LaMgPd4Sb2 (R-3m) by r²SCAN → bare intraband plasma frequency ħω_p 4.02 eV, minimum Drude plasma frequency over polarization directions 1.93 eV, lowest plasmon excitation energy 12.50 eV, plasmonic quality factor −ε1/ε2 at 633 nm 0.26, fraction of incident sunlight absorbed by an opaque specimen 45 %, visible light transmission (VLT) through a 10 nm film 40 %
Ag6AuIn (No. 187) by r²SCAN → bare intraband plasma frequency ħω_p 6.96 eV, minimum Drude plasma frequency over polarization directions 6.56 eV, plasmonic quality factor −ε1/ε2 at 633 nm 3.3, fraction of incident sunlight absorbed by an opaque specimen 15 %, visible light transmission (VLT) through a 10 nm film 41 %, width of the hyperbolic frequency range 0.00 eV
Nd3Ni13B2 (P6/mmm) by r²SCAN → bare intraband plasma frequency ħω_p 2.52 eV, lowest plasmon excitation energy 13.74 eV, plasmonic quality factor −ε1/ε2 at 633 nm 0.26, fraction of incident sunlight absorbed by an opaque specimen 36 %, visible light transmission (VLT) through a 10 nm film 21 %, width of the hyperbolic frequency range 0.00 eV
Sc2InAl2 (No. 65) by r²SCAN → bare intraband plasma frequency ħω_p 3.72 eV, minimum Drude plasma frequency over polarization directions 3.19 eV, lowest plasmon excitation energy 14.08 eV, fraction of incident sunlight absorbed by an opaque specimen 46 %, visible light transmission (VLT) through a 10 nm film 23 %, width of the hyperbolic frequency range 0.00 eV
Rh2SiBi (No. 26) by r²SCAN → bare intraband plasma frequency ħω_p 3.42 eV, minimum Drude plasma frequency over polarization directions 2.50 eV, lowest plasmon excitation energy 19.00 eV, fraction of incident sunlight absorbed by an opaque specimen 47 %, visible light transmission (VLT) through a 10 nm film 22 %, width of the hyperbolic frequency range 0.01 eV
Ag5GaAl (No. 63) by r²SCAN → bare intraband plasma frequency ħω_p 5.92 eV, minimum Drude plasma frequency over polarization directions 4.82 eV, lowest plasmon excitation energy 9.25 eV, plasmonic quality factor −ε1/ε2 at 633 nm 0.82, fraction of incident sunlight absorbed by an opaque specimen 26 %, visible light transmission (VLT) through a 10 nm film 24 %
SrZn2Ga (No. 38) by r²SCAN → bare intraband plasma frequency ħω_p 4.34 eV, minimum Drude plasma frequency over polarization directions 3.80 eV, lowest plasmon excitation energy 11.37 eV, plasmonic quality factor −ε1/ε2 at 633 nm 0.05, fraction of incident sunlight absorbed by an opaque specimen 40 %, visible light transmission (VLT) through a 10 nm film 23 %
Mg2Ni3Rh (R-3m) by r²SCAN → bare intraband plasma frequency ħω_p 4.41 eV, minimum Drude plasma frequency over polarization directions 4.18 eV, lowest plasmon excitation energy 11.04 eV, plasmonic quality factor −ε1/ε2 at 633 nm 0.44, fraction of incident sunlight absorbed by an opaque specimen 32 %, visible light transmission (VLT) through a 10 nm film 25 %